Calculated properties

Compound & Case & Functional & Remark & Initial-state Ga 1s binding-energy shift (relative to its element's mean in the defect-free film) [eV] & Initial-state Ga 1s binding-energy shift (relative to the same atom without the defect) [eV] \\
\hline
underdense amorphous InGaZnO$_4$ of density 5.24 g/cm³ & Ga atom (bonded to 4 O; 3.24 Å from the defect) at an O vacancy holding two H (charge 0; as two H on metals; the missing O was bonded to 2 In and 1 Ga; nearest metals Ga at 1.8 Å, In at 2.3 Å, In at 2.4 Å, Ga at 3.2 Å and Ga at 3.4 Å) & DFT (r2SCAN) & not checked against measurements; a learned potential made the glass; with the core hole its sign may differ & -0.52 & 0.11 \\